{"formula": "Sr-Tl compound SrTl2", "sg": "P6_3/mmc, hexagonal", "xc": "r2SCAN", "magnetic moment [μB per atom]": 0.0}
{"formula": "Ca-Mn-Al compound Ca2MnAl3", "sg": "P4_332, cubic", "xc": "r2SCAN", "magnetic moment [μB per atom]": 0.0}
{"formula": "iron selenide (FeSe)", "sg": "P4/nmm, tetragonal", "xc": "r2SCAN", "magnetic moment [μB per atom]": 0.0}
{"formula": "AgSn2Bi3", "sg": "P4bm", "xc": "r2SCAN+rVV10", "magnetic moment [μB per atom]": 0.0}
{"formula": "copper scandium sulfide (Cu2Sc3S3)", "sg": "I4/mmm, tetragonal", "xc": "r2SCAN", "magnetic moment [μB per atom]": 0.0}
{"formula": "PdHf2O5", "sg": "P-1", "xc": "r2SCAN", "magnetic moment [μB per atom]": 0.0}
{"formula": "In3Ga2Sb5", "sg": "C2", "xc": "r2SCAN+rVV10", "magnetic moment [μB per atom]": 0.0}
{"formula": "lithium silver fluoride (LiAgF4)", "sg": "C2/c, monoclinic", "xc": "r2SCAN", "magnetic moment [μB per atom]": 0.0}
{"formula": "magnesium vanadium oxide (Mg4VO5)", "sg": "R-3m, rhombohedral", "xc": "HSE06", "magnetic moment [μB per atom]": 0.0}
{"formula": "CaZnSn2", "sg": "R3m", "xc": "r2SCAN", "magnetic moment [μB per atom]": 0.0}
{"formula": "body-centered orthorhombic BeH2", "xc": "r2SCANh", "magnetic moment [μB per atom]": 0.0}
{"formula": "NiHf2GeTe5", "sg": "Cmcm, orthorhombic", "xc": "r2SCAN+rVV10", "magnetic moment [μB per atom]": 0.0}
{"formula": "Mg-Ru compound MgRu", "sg": "P4/mmm, tetragonal", "xc": "r2SCAN", "remark": "the magnetic order is undecided", "magnetic moment [μB per atom]": 0.0}
{"formula": "gallium aluminum oxide (GaAlO3)", "sg": "Pna2_1, orthorhombic", "xc": "r2SCANh", "magnetic moment [μB per atom]": 0.0}
{"formula": "Rb12GaGe4NbS18", "sg": "Cm, monoclinic", "xc": "r2SCAN+rVV10", "magnetic moment [μB per atom]": 0.0}
{"formula": "TaO2(NO3)", "sg": "P-421m", "xc": "r2SCAN+rVV10", "magnetic moment [μB per atom]": 0.0}
{"formula": "Sr-Ag-Bi compound SrAg5Bi3", "sg": "Cmcm, orthorhombic", "xc": "r2SCAN", "magnetic moment [μB per atom]": 0.0}
{"formula": "ordered In0.5Al0.5S", "sg": "I-4m2, tetragonal", "xc": "rev-vdW-DF2", "magnetic moment [μB per atom]": 0.0}
{"formula": "copper mercury tin oxide (Cu2Hg2SnO5)", "sg": "P-1, triclinic", "xc": "r2SCAN+U+rVV10", "magnetic moment [μB per atom]": 0.0}
{"formula": "K3Na2SiP3", "sg": "Cmce, orthorhombic", "xc": "LAK", "magnetic moment [μB per atom]": 0.0}
{"formula": "Y4C6N2(N2)3(CN2)6", "sg": "P1", "xc": "r2SCAN+rVV10", "remark": "the magnetic order is undecided", "magnetic moment [μB per atom]": 0.0}
{"formula": "KNdP4O12", "sg": "P21", "xc": "r2SCAN0", "remark": "4f moments left out", "magnetic moment [μB per atom]": 0.0}
{"formula": "Cs3MgInSn3", "sg": "Pm", "xc": "r2SCAN", "magnetic moment [μB per atom]": 0.0}
{"formula": "manganese titanium nitride (Mn2Ti3N5)", "sg": "C2/m, monoclinic", "xc": "r2SCAN", "magnetic moment [μB per atom]": 0.0}
{"formula": "Ti-Nb-Al compound Ti2NbAl", "sg": "Fm-3m, cubic", "xc": "r2SCAN", "remark": "the magnetic order is undecided", "magnetic moment [μB per atom]": 0.0}
{"formula": "La7B", "sg": "Pmm2", "xc": "r2SCAN", "remark": "the magnetic order is undecided", "magnetic moment [μB per atom]": 0.0}
{"formula": "MnWN2", "sg": "R3m", "xc": "r2SCAN", "magnetic moment [μB per atom]": 0.0}
{"formula": "magnesium vanadium oxide (MgV4O5)", "sg": "I4/m, tetragonal", "xc": "r2SCAN+U", "magnetic moment [μB per atom]": 0.0}
{"formula": "barium copper niobium oxide (Ba8Cu3Nb5O24)", "sg": "Amm2, orthorhombic", "xc": "r2SCAN", "magnetic moment [μB per atom]": 0.0}
{"formula": "molybdenum silicide (MoSi)", "sg": "Pm-3m, cubic", "xc": "r2SCAN", "remark": "the magnetic order is undecided", "magnetic moment [μB per atom]": 0.1}
{"formula": "gallium oxide (Ga4O3)", "sg": "P2_1/c, monoclinic", "xc": "r2SCAN", "magnetic moment [μB per atom]": 0.0}
{"formula": "TiMo2N4", "sg": "Cm", "xc": "r2SCAN", "magnetic moment [μB per atom]": 0.0}